First-principles data

DFT-r2SCAN run on molybdenum phosphide in No. 187, F bound to the P vacancy, fluorine with 6 Mo and 1 P in its coordination shell finished: d_min(F-Mo) = 2.23 Å, d_min(F-P) = 2.72 Å, off-centre distance of fluorine from the closest ideal phosphorus site (vacated) = 0.46 Å